Within r2SCAN, an In atom (bonded to 6 O; 2.63 Å from the defect) at interstitial H (charge -1; as a hydroxyl; nearest metals In at 2.6 Å, In at 2.6 Å, In at 2.7 Å, Zn at 2.9 Å and In at 2.9 Å) in a-InZnO (In:Zn = 5:1) (remark: not checked against measurements; a learned potential made the glass; it may ionize in a larger cell; metals trap two of the electrons, and in HSE06 such forms are almost never as stable as charge +1; includes a lasting rearrangement of the glass; without the cell's charged background, about 0.2 eV higher per unit of positive charge; with the core hole its sign may differ) is found to have an initial-state ΔBE(In 1s) vs. the In mean in the defect-free film of -0.51 eV and a ΔE_B(In 1s, initial state) with respect to the same site in the defect-free cell of 0.01 eV.
Within RPBE//rev-vdW-DF2, the reaction SiH3* → SiH2* + H* on Si-terminated HfSi(210) (axes b < c < a) is found to have an activation energy from the adsorbed reactant of 0.25 eV.
Within r2SCAN on r2SCAN+rVV10 geometries, a C atom (bonded to 2 H and 2 C) of intact adsorbed (3-aminopropyl)triethoxysilane on amorphous SiO2 bearing 4.1 fluorine atoms per square nanometer (coverage = 0.69/nm2) (remark: one small patch, and a learned potential made the glass; the surface is metastable, as it has a lower form) is found to have a C Bader charge (ground state) of 0.06 e, a Bader atomic charge q(C) in the core-hole final state, hole charge counted of -1.10 e and an increase in the adsorbate's Bader electron population with the core hole (an overestimate of the charge transfer) of 0.08.
A Zn atom (neighbours O at 1.94, 1.98 and 2.16 Å; H at 1.60 Å; nearest metal Zn at 2.86 Å; 1.6 Å from the defect) at an O vacancy with one H 2.8 Å away (charge -1; as H on metal; the missing O was bonded to 2 Ga and 2 Zn; the metals nearest to the vacant site are Ga at 1.5 Å, Ga at 1.6 Å, Zn at 2.5 Å, Zn at 2.8 Å and Ga at 3.6 Å) in low-density amorphous structure of InGaZnO4 at 5.24 grams per cubic centimetre was studied in r2SCAN (remark: such values missed their lab check; a learned potential made the glass; metals trap two of the electrons, and in HSE06 such forms are almost never as stable as charge +1), where its ⁶⁷Zn NQCC (C_Q) equals 27.0 MHz and its quadrupolar asymmetry equals 0.73.
A Ru atom (in a molecule with no bond to the surface; bonded to 10 C) of intact adsorbed Ru(EtCp)2 on Ru(0001) with one fcc-bound H atom per top-layer Ru atom (coverage = 0.99/nm2) was studied in r2SCAN ΔSCF on r2SCAN+rVV10 geometries (remark: its lab check passed, but had no case like this; less sure for a transition metal in a compound), where its Ru 3d5/2 BE shift from the substrate line (initial-state part only) equals -2.00 eV.
a rocksalt-structured MgO/ZnO superlattice with (110) interfaces (2 and 2 cation planes in turn, stress-free, space group Pmmn, pseudocubic axes a ≤ b, single domain at 0 K and fixed strain) was studied in LDA (remark: not checked against measurements; r2SCAN+rVV10 misses the rise in permittivity seen in real (Be,Mg)O films), where its mean static relative permittivity equals 15.1, its out-of-plane static relative permittivity equals 13.8, its ε_s along a equals 15.2, its static dielectric tensor component ε_bb equals 15.2 and its static relative permittivity along the c axis equals 14.9.
Within harmonic transition-state theory on rev-vdW-DF2, the dissociation step *Al(CH3)3Cl → *Al(CH3)2Cl + *CH3 on the (110) facet of W (remark: this method missed its lab check on barriers; a bond is so stretched that an adsorbate may be little more than its pieces) is found to have a log₁₀ of the forward rate constant k_f (s⁻¹) at 200 °C of 12.3, a log₁₀ of the forward rate constant k_f (s⁻¹) at 300 °C of 12.3 and a log₁₀ of the forward rate constant k_f (s⁻¹) at 400 °C of 12.4.
Within LDA, the polar Pca2₁ phase of HfO2 with 6.25 cat.% Gd and compensating vacancies on 1.56% of O sites (Hf30Gd2O63 SQS (one configuration), (001) film strained biaxially by -1%, collective polarization reversal, anions crossing the cation planes, Pbcm-mediated) (remark: the same calculation in r2SCAN+rVV10 missed its lab check; real films switch at far lower fields) is found to have an intrinsic coercive field from the maximum slope of the switching path, forward of 20.2 MV/cm and an intrinsic coercive field from the maximum slope of the switching path, backward of 19.9 MV/cm.
Within rev-vdW-DF2//r2SCAN+rVV10, the reaction O-H* + SiCl4 → O-SiCl3* + HCl (first ligand exchange) on hydroxylated anatase TiO2(001) with 4.7 terminal OH/nm² (1.28 nm² slab cell) (remark: not checked against measurements) is found to have a reaction energy at the most stable site found, from separated reactants to separated products of -0.44 eV.
A surface O atom (bonded to Zn, and to Cl of the adsorbate; accepting an H bond from O; 0.7 Å above the adsorbate-free surface's top heavy atom) beside reacted Cl2 (split into Cl (on Zn) and Cl (on O and Zn)) on (0001) face of wurtzite-structure ZnO after hydroxylation, carrying 5.6 OH bridges per nm² (coverage = 0.92/nm2) was studied in r2SCAN ΔSCF on r2SCAN+rVV10 geometries (remark: its lab check passed, but had no case like this; the slab has an unscreened polarization field; the slab's own field lowers the top's lines by roughly 0.2 eV against the substrate's; other products may be lower), where its O 1s BE shift from the substrate line (initial-state part only) equals 0.87 eV.
Within r2SCAN, polar orthorhombic (space group No. 29) Hf0.5Zr0.5O2 with Ca on 3.12% of cation sites, compensating V_O on 1.56% and uncompensated V_O on 1.56% of O sites (at zero stress, single quasirandom Zr16Hf15CaO62 supercell without domain walls, tensor axes: 1 long axis, 3 along P (P = 0 in fluorite)) (remark: not checked against measurements) is found to have an elastic constant C11 of 349 GPa, an elastic constant C22 of 392 GPa, an elastic constant C33 of 387 GPa, an elastic constant C23 of 131 GPa, an elastic constant C13 of 109 GPa and an elastic constant C12 of 139 GPa.
Within CCSD(T) with measured sublimation enthalpies and rev-vdW-DF2's formation energy of the solid, the reaction NiCp(NO)(g) + SiH2Cl2(g) → NiSi(s) + 2/3 CpH(g) + 1/3 C2H2(g) + CO(g) + 1/6 H2(g) + 1/2 N2(g) + 2 HCl(g) is found to have a Δ_rH(298 K) of -0.68 eV.